First-principles data

We ran DFT (PBEsol) on nickel monosilicide (Pmmn, #59) ((010) biaxial strain, ε = +1.2%) and found that its maximum distance from Ni to its first-shell neighbors is 2.367 Å and its lattice strain perpendicular to the (010) planes is -1.573 %.